Eliashberg theory (on r2SCAN's linear response, with PBEsol's spin-orbit correction) gives Hf2GaN (P63/mmc) a product of λ and the phonons' mean square energy in r2SCAN, with any correction for spin-orbit coupling of 288 meV² and a logarithmic mean energy of the phonons that couple in r2SCAN, with any correction for spin-orbit coupling of 17.2 meV. AMSET without the carriers' screening of phonons (r2SCAN's bands fitted to HSE06's, with spin-orbit coupling) predicts that CdBeS₂ (#122) has a share of polar phonons in the pure crystal's scattering of holes at 600 K of 97 %, a ratio of the best axis's peak power factor with holes at 600 K by AMSET to the worst axis's at that doping of 1.0, a peak power factor with holes at 600 K by AMSET along the best axis of 11.2 μW/(cm K²), a conductivity with 10¹⁹ holes per cm³ at 600 K by AMSET of 9 S/cm and a mobility with 10¹⁹ holes per cm³ at 600 K by AMSET of 6 cm²/(V s). HSE predicts that CaInBr3 (Cmcm) has a calculated least direct gap of 4.12 eV. r2SCAN+rVV10 gives Y₄P₃S (#139) a bulk modulus of 96 GPa. r²SCAN gives V₆C₂N (#162) a bulk modulus of 273 GPa. Boltzmann equation in PET-MAD, on a structure that the potential relaxed and DFT didn't gives GeSe (germanium monoselenide) (#160) (temperature: 300, grain: 20) a mean lattice thermal conductivity in grains of 20 nm at 300 K by the Boltzmann equation in a learned potential of 2.35 W/(m K). a photodiode's simulation (drift-diffusion, with HSE06's gap and carriers and r2SCAN+rVV10's spectrum) gives ScSbSe₃ (#160) a photodiode bandwidth of 8.93 GHz, a bandwidth-efficiency product of 8.36 GHz and a saturation current density of 5651.1 A/cm². r2SCAN+U predicts that LiMnVO₄ (#63) has a lowest optical vibration at Γ of 107 cm⁻¹.